{"formula": "FeIr3", "sg": "Pm-3m", "case": "(111) facet, 4.3 Å film", "xc": "PET-MAD-S 1.6 (machine-learned potential)", "surface energy [J/m2]": 2.54}
{"formula": "copper", "case": "(110) facet, 5.1 Å film", "xc": "PBEsol+D3(BJ)", "remark": "doubtful: it includes the strain energy of another functional's geometry", "surface energy [J/m2]": 2.82, "measured": "Cu (Fm-3m): mean surface energy = 1.72 J/m² (polycrystal)"}
{"formula": "rock-salt ScP", "sg": "Fm-3m", "case": "(001) surface, 13.3 Å film", "xc": "DFT-LDA", "surface energy [J/m2]": 0.99}
{"formula": "zirconium(III) nitride", "sg": "P63/mmc", "case": "(10-10) facet, 11.0 Å film", "xc": "GGA-PBEsol", "surface energy [J/m2]": 2.39}
{"formula": "GaAlN2", "sg": "P3m1", "case": "(11-20) surface, 4.8 Å film", "xc": "GGA-PBE", "surface energy [J/m2]": 1.99}
{"formula": "monoclinic lithium metaborate", "case": "(010) facet, 4.4 Å film", "xc": "GGA-PBEsol", "surface energy [J/m2]": 1.14}
{"formula": "Pt2GeSi", "sg": "Pmma", "case": "(100) surface, 9.8 Å film", "xc": "GGA-PBEsol", "surface energy [J/m2]": 0.77}
{"formula": "Ba2ScCAs", "sg": "P-6m2", "case": "(11-20) facet, 4.2 Å film", "xc": "GGA-PBE", "surface energy [J/m2]": 0.33}
{"formula": "silicon(IV) oxide", "sg": "Pna21", "case": "(010) facet, 10.7 Å film", "xc": "PW91", "surface energy [J/m2]": 2.04, "measured": "SiO2 (amorphous): mean surface energy = 0.26 J/m² (296 K, total surface energy (enthalpy), heat of solution)"}
{"formula": "SnGeTe2", "sg": "P4/mmm", "case": "(110) surface, 12.2 Å film", "xc": "WC", "surface energy [J/m2]": 0.24}
{"formula": "Ir2AlSi2", "sg": "P-3m1", "case": "(10-10) surface, 10.7 Å film", "xc": "PET-OMat-S (machine-learned potential)", "surface energy [J/m2]": 1.65}
{"formula": "InGa2As2Sb", "sg": "P3m1", "case": "(11-20) facet, 4.3 Å film", "xc": "DFT-LDA", "remark": "doubtful: it includes the strain energy of another functional's geometry", "surface energy [J/m2]": 0.48}
{"formula": "InLiO", "sg": "P4/mmm", "case": "(110) facet, 4.1 Å film", "xc": "MACE-MPA-0 (machine-learned potential)", "surface energy [J/m2]": 0.67}
{"formula": "TiTaAl4", "sg": "Amm2", "case": "(010) facet, 3.9 Å film", "xc": "GGA-PBEsol", "remark": "doubtful: it includes the strain energy of another functional's geometry", "surface energy [J/m2]": 2.01}
{"formula": "bcc indium metal", "case": "(111) facet, 6.6 Å film", "xc": "GGA-PBEsol", "remark": "doubtful: it includes the strain energy of another functional's geometry", "surface energy [J/m2]": 0.47, "measured": "In (I4/mmm): mean surface energy = 0.674 J/m² (high temperature, near melting point)"}
{"formula": "LaTh3Zn2", "sg": "Fmm2", "case": "(110) facet, 7.3 Å film", "xc": "r2SCAN+SOC", "remark": "doubtful: it includes the strain energy of another functional's geometry", "surface energy [J/m2]": 1.16}